First-principles data

monoclinic NiVO4 [No. 12] was studied in MACE-MPA-0 (machine-learned potential) (remark: without LO-TO splitting), where its top optical phonon equals 961 cm⁻¹.
Within DFT (PBEsol), MgCoGa [P4/nmm] (remark: without LO-TO splitting) is found to have a top optical phonon of 294 cm⁻¹.
monoclinic TiSiO4 [No. 4] was studied in rigid-ion Morse (force field) (remark: without LO-TO splitting), where its top optical phonon equals 1085 cm⁻¹.
Within MACE-MPA-0 (machine-learned potential), trigonal Sr3HfTiMnO9 [No. 156] (remark: without LO-TO splitting) is found to have a top optical phonon of 770 cm⁻¹.